formula, space group, theory, result
tetragonal Ru2YbSi2, No. 139, r2SCAN, dNN(Ru–Si) 2.36 angstrom; dNN(Yb–Ru) 3.16 angstrom
jadeite (AlNaSi2O6), -, r2SCAN, dNN(Si–O) 1.59 angstrom; dNN(Al–O) 1.85 angstrom; dNN(Na–O) 2.36 angstrom
AgInCr4Se8, F-43m, r2SCAN, dNN(Cr–Se) 2.51 angstrom; dNN(Ag–Se) 2.59 angstrom; dNN(In–Se) 2.60 angstrom
CsCl-type BaSe, -, r²SCAN+rVV10, dNN(Ba–Se) 3.42 angstrom
monoclinic Mo3ScZnO8, No. 9, r²SCAN+U, dNN(Mo–O) 1.95 angstrom; dNN(Zn–O) 1.96 angstrom; dNN(Sc–O) 2.06 angstrom
Rb2Al2Sb2O7, P-3m1, r2SCAN, dNN(Al–O) 1.71 angstrom; dNN(Sb–O) 1.95 angstrom; dNN(Rb–O) 3.04 angstrom
orthorhombic MgCu2SiSe2S2, No. 42, r2SCAN, dNN(Si–S) 2.16 angstrom; dNN(Si–Se) 2.28 angstrom; dNN(Cu–S) 2.29 angstrom; dNN(Mg–S) 2.48 angstrom
rhombohedral AlCuP2S6, No. 146, r²SCAN+rVV10, dNN(P–S) 2.03 angstrom; dNN(Cu–S) 2.20 angstrom; dNN(Al–S) 2.39 angstrom
triclinic CaSi2B2O8, No. 2, r2SCAN, dNN(B–O) 1.41 angstrom; dNN(Si–O) 1.66 angstrom; dNN(Ca–O) 2.39 angstrom
monoclinic MnSO4·H2O, No. 15, r²SCAN+U, dNN(H–O) 0.99 angstrom; dNN(S–O) 1.47 angstrom; dNN(Mn–O) 2.13 angstrom
monoclinic Y2Ba2O5, No. 12, r2SCAN, dNN(Y–O) 2.21 angstrom; dNN(Ba–O) 2.66 angstrom
orthorhombic Mo2BC, No. 63, r2SCAN, shortest B–B bond length 1.82 angstrom; dNN(Mo–C) 2.08 angstrom
inverse spinel In2MgO4, No. 74, r2SCAN, dNN(In–O) 2.07 angstrom; dNN(Mg–O) 2.11 angstrom
cubic Hg3MgSe4, No. 215, r²SCAN+rVV10, dNN(Mg–Se) 2.57 angstrom; dNN(Hg–Se) 2.66 angstrom
spinel Sc2ZnO4, -, r2SCAN, dNN(Zn–O) 2.02 angstrom; dNN(Sc–O) 2.11 angstrom
orthorhombic Y2SiO4S, No. 57, r2SCAN, dNN(Si–O) 1.63 angstrom; dNN(Y–O) 2.31 angstrom; dNN(Y–S) 2.71 angstrom
triclinic AgScCr2O8·2H2O, No. 2, r2SCAN, dNN(O–H) 0.98 angstrom; dNN(Cr–O) 1.60 angstrom; dNN(Sc–O) 2.07 angstrom; dNN(Ag–O) 2.35 angstrom
trigonal TiBaTeO6, No. 149, r2SCAN, dNN(Te–O) 1.93 angstrom; dNN(Ti–O) 1.97 angstrom; dNN(Ba–O) 2.71 angstrom
Ca2MgAs2, Cmc21, r²SCAN+rVV10, dNN(Mg–As) 2.58 angstrom; dNN(Ca–As) 2.92 angstrom
orthorhombic SnHgCu2Se2S2, No. 42, r2SCAN, dNN(Cu–S) 2.30 angstrom; dNN(Cu–Se) 2.43 angstrom; dNN(Sn–S) 2.47 angstrom; dNN(Hg–S) 2.60 angstrom
NiPdAu2O4, C2/m, r²SCAN+U, dNN(Au–O) 2.02 angstrom; dNN(Pd–O) 2.02 angstrom; dNN(Ni–O) 2.04 angstrom
rhombohedral BiI3, R-3, r²SCAN+rVV10, dNN(Bi–I) 3.08 angstrom
monoclinic TaGaO4, No. 12, r2SCAN, dNN(Ta–O) 1.79 angstrom; dNN(Ga–O) 1.89 angstrom
monoclinic Mg2CuO3, No. 12, r2SCAN, dNN(Cu–O) 1.98 angstrom; dNN(Mg–O) 2.03 angstrom